DFT results

- monoclinic magnesium tungsten oxide, +1% biaxial strain in the (001) plane: BLYP average electron effective mass 2.05 mₑ
- Sn4Cd3PbSe2Te6 (Pm): PET-OMAD-S (machine-learned potential) average volume per atom 28.5 Å³ per atom